compound & symmetry & theory & result \\
\hline
Nb₂V₃Ga & #38 & r2SCAN, from the Fermi surface & average plasma frequency ωp 2.26 eV \\
SrPbO₂ & #166 & r2SCAN meta-GGA & optical permittivity ε_opt 5.49; min. optical phonon freq. -36 cm^-1; highest Γ-point phonon frequency including LO–TO splitting 425 cm^-1 \\
NH₄Na₂I₃ & #44 & r2SCAN+rVV10 & formation enthalpy -0.85 eV per atom \\
TlP₂ON₃ & #46 & HSE06 hybrid DFT & theoretical Eg^dir 4.09 eV \\